DFT results

With GGA-PBEsol, we obtain for the (100) surface of HfTiO₄ (hafnium titanate) (space group C2/m) (5.1 Å thick layer) a surface formation energy of 1.11 J m⁻². With PET-OMat-S (machine-learned potential), we obtain for Al substituting for Si in MgSiTe3 (space group R3m) (1 in 7) (remark: doubtful: it includes the strain energy of another functional's geometry) a substitution energy of -1.06 eV. Calculations on the neutral gallium vacancy (V(Ga)) (site 4 of 4) in Ga₄SeS₃ (space group Pm) (32-site supercell) with r²SCAN (remark: doubtful) yield a total spin magnetic moment of the cell of 0.213 μ_B and a maximum local spin moment of 0.031 μ_B. Calculations on antimony incorporated on the niobium sublattice (Sb(Nb)) in NbWS₂Se₂ (space group P3m1) (1 out of 4) with SCAN yield a DOS within ~0.4 eV of E_F of 0.235 states/eV per atom.